First-principles data

(111) face-centered cubic Au surface, 21.2 Å film; r2SCAN+D3(BJ); work function: 5.16 eV [experiment: work function = 5.33 eV (single crystal, (111) face, recommended from several methods)]
Al4AsSb3 in P-43m; PET-OMat-S (machine-learned potential); formation energy: -0.21 eV/atom
cubic SrSnO3 in Pm-3m; MACE-MPA-0+D3(BJ) (machine-learned potential); shear modulus (Hill average): 89.07 GPa; Young's modulus (Hill average): 222.5 GPa; elastic constant C11: 292.8 GPa; elastic constant C12: 75.18 GPa; elastic constant C44: 77.90 GPa; Poisson's ratio (Hill average): 0.249
CaCN₂ in C2/m, neutral Ca vacancy defect, under -0.5% of biaxial strain in the (0001) plane, 32-atom cell; rSCAN (remark: doubtful: the moment doesn't fit the electron count, so bands are partly filled on this k-mesh); calculated widest gap near the Fermi level: 3.817 eV; calculated gap between filled and empty levels: 0.000 eV
WS₂, neutral S on the W site in a sheet, 36-atom cell; HSE; calculated gap between filled and empty levels: 0.873 eV
CoHfSi in F4̄3m; r2SCAN+rVV10; density of states within about 0.2 eV of the Fermi level: 0.861 states/eV per atom; mean Fermi velocity: 2.352 10⁵ m/s; spin polarisation near the Fermi level: -73.59 %; largest spin moment on one atom: 0.692 μB
C14 Al₂Hf in P6₃/mmc; GGA-PBE (remark: doubtful: it includes the strain energy of another functional's geometry); formation energy: -0.45 eV/atom
ε-TiO, Pb dopant on a Ti site (6-fold site), 5.56% Pb; r2SCAN+SOC; density of states within about 0.4 eV of the Fermi level: 0.182 states/eV per atom
Ta₂HfGe₂Si₄, thin film exposing the (001) face, about 13 Å thick (on the ordered crystal's own axes), with Ti for the outermost Si; GGA-PBEsol; mean distance to the nearest neighbour: 2.628 Å; height between the outermost atoms: 11.76 Å; distance from a replaced site to the nearest atom of the rest of the film: 2.737 Å
InGa5P2As4 in Pm, neutral Ga vacancy (site 3 of 5), 24-atom cell, from the pure elements; PET-OMAD-S (machine-learned potential); formation energy: 3.47 eV
(101̄0) YLaO₃ surface in R32, 6.9 Å film; GGA-PBEsol; ionization potential: 4.43 eV
(112̄0) AlGaNAs surface in P3m1, 5.3 Å film; GGA-PBEsol; electron affinity: 4.62 eV
CoNi2Si6 in Immm; GGA-PBE; volume: 13.1 Å³/atom
BiTaTe4 in Pmn21; GGA-PBEsol; lattice constant a: 3.843 Å; lattice constant b: 7.470 Å; lattice constant c: 12.84 Å; density: 8.110 g/cm³; mean distance to the nearest neighbour: 2.811 Å; shortest distance between two atoms: 2.691 Å
Al₂MnO₄ spinel, neutral Mn vacancy defect, 28-atom cell; GGA-PBEsol (remark: doubtful: the moment doesn't fit the electron count, so bands are partly filled on this k-mesh); net spin moment of the cell: 5.248 μB; largest spin moment on one atom: 4.068 μB
(110) 3C-SiC surface, 12.3 Å film, hydrogen-capped; rSCAN; electron affinity: 3.13 eV
Sn₃ZrSe₈ in P3̄m1, 2D slab, 2 layers; HSEsol; electron affinity: 5.77 eV
Nb₂PdSe₅S, 2D slab; GGA-PBE; calculated band gap: 0.00 eV
Hg₂Y₂Cs₂Se₅S in Amm2; vdW-DF-cx; electron effective mass: 0.25 m_e
(100) ZrSiO₄ surface in I4̄m2, 5.6 Å film; HSE06@PBE; electron affinity: 2.16 eV
Na2MgCl4 in Pbam, (100) surface, 10.3 Å film; GGA-PBEsol; mean distance to the nearest neighbour: 2.543 Å; distance between the film's outermost nuclei: 9.963 Å; shortest distance between two atoms: 2.385 Å
Ti₂SnZrPb₂Sr₂O₁₂ in I4mm; r²SCAN (remark: doubtful); electron effective mass: 0.78 m_e
Mg₄SeSTe₂ in Pm; GGA-PBEsol; electron effective mass: 0.20 m_e
(110) AlScN₂ surface in P4/mmm, 15.0 Å film; HSE; electron affinity: 1.97 eV
InN, (110) film, about 11 Å thick, with Ga for the outermost In; PBE0@PBE; calculated band gap: 1.46 eV
(112̄0) Sr₂KAsI₂ surface in P6̄m2, 9.0 Å film; RPBE+D3; calculated smallest direct gap: 0.822 eV
NbScSi₄ in I4/mmm; GGA-PBE; density of states within about 0.4 eV of the Fermi level: 0.526 states/eV per atom
AuTh in Cmcm, Ba dopant on a Th site, 1 in 12; PET-OMat-S (machine-learned potential); substitution energy: 0.81 eV
Cd2ZnSeTe2 in Imm2, (010) surface, 6.5 Å film; GGA-PBEsol; ionization potential: 5.10 eV
ZrHfCa₂S₆ in R3, neutral Ca self-interstitial, 30-atom cell, from the pure elements; GGA-PBE; formation energy: -1.71 eV
ZnGeN₂ in R3m; HSE06+D3(BJ); calculated band gap: 0.27 eV [experiment: ZnGeN2 (orthorhombic, Pna21): band gap = 3.3 eV]
HfTi₂CN₂ in P3̄m1, neutral C vacancy defect, 24-atom cell, from the pure elements; AM05 (remark: doubtful: it includes the strain energy of another functional's geometry); formation energy: 1.24 eV